First-principles data

r²SCAN run on Be1 O4 Pb1 Si1 (Cm) finished: net spin moment = 0.0 μ_B/atom
r2SCAN+rVV10 run on ZnBe₂Cl₆ (zinc beryllium chloride) (Ibam) finished: net spin moment = 0.0 μ_B/atom
r²SCAN run on Fe₂CoRh intermetallic (Fm3̄m) finished: net spin moment = 2.3 μ_B/atom
r2SCAN+rVV10 run on 2H-WS₂ (P6₃/mmc) finished: net spin moment = 0.0 μ_B/atom
r²SCAN run on F1 I2 K1 O5 (Pc) finished: net spin moment = 0.0 μ_B/atom
r²SCAN run on NaLaCu₂Sb₂ (sodium lanthanum copper antimonide) (P3̄m1) finished: net spin moment = 0.0 μ_B/atom
r²SCAN run on CsScO₂ (cesium scandium oxide) (R3̄m) finished: net spin moment = 0.0 μ_B/atom
r2SCAN+rVV10 run on Ba3Pb2Se2 (R-3m) finished: net spin moment = 0.0 μ_B/atom
GGA-PBEsol run on La₄NiN₄ (lanthanum nickel nitride) (I4/mmm) finished: net spin moment = 0.0 μ_B/atom
HSE run on RbTeO3 (Fm-3m) finished: net spin moment = 0.0 μ_B/atom
r2SCAN+rVV10 run on ScNiAs (scandium nickel arsenide) (F4̄3m) finished: net spin moment = 0.0 μ_B/atom
r2SCAN+rVV10 run on SrCa₂Sb₂ (strontium calcium antimonide) (P3̄m1) finished: net spin moment = 0.0 μ_B/atom